At the DD-r2SCAN level, a vacancy–germanium defect pair (V$_{Si}$–Ge$_{Si}$) in 4H-silicon carbide (space group P6$_{3}$mc) (both defect sites at hexagonal (h) Si positions, net magnetization 3 μB in charge state -1 and 2 μB in charge state -2, with charge state -2 in a metastable structure) (remark: the spin is unsure; the pair isn't bound at some charges) shows an ε(−/2−) − E$_{v}$ of 2.66 eV and an E$_{c}$ − ε(−/2−) of 0.84 eV.